DFT results

1. MgSnTe2 (No. 123): HSE06 calculated VBM–CBM gap 0.00 eV